Task: estimate the PET-OMAD-S+D3(BJ) (machine-learned potential) result for KLaTi2O6 (Fm-3m).
Answer: energy relative to the ordered Amm2 structure 10.02 meV atom⁻¹